Compound; Space group; Theory; Electron mean free path at 300 K [nm]
hexagonal B8MnOs3; No. 194; phonons alone in PBEsol, at 300 K; 10.7
AlB2-type DyGa2; -; phonons alone in r2SCAN, at 300 K; 5.7
Ta2Nb2V7Ge; R-3m; phonons alone in r2SCAN, at 300 K; 1.1
rhombohedral BrCsK8; No. 160; phonons alone in PBEsol, at 300 K; 25.1
AlB2-type B2V; -; phonons alone in PBEsol, at 300 K; 10.1
MgTiB4; P6/mmm; phonons alone in PBEsol, at 300 K; 32.0
cubic MgO8Sc5; No. 216; phonons alone in r2SCAN, at 300 K; 6.2
orthorhombic SSe2Y3; No. 71; phonons alone in PBEsol, at 300 K; 4.6